Crystal & Case & Functional & Bader charge on the reacting Ru atom in the transition state [e] & Bader charge on the reacting C atom in the transition state [e] & Bader charge on the reacting H atom in the transition state [e] \\
\hline
clean (0001) facet of Ru & reaction hexyne → C6H9* + H* (by C-H scission; hexyne = 3-hexyne), 1.01 nm² of surface per supercell & r2SCAN+rVV10 & 0.15 & -0.05 & -0.06 \\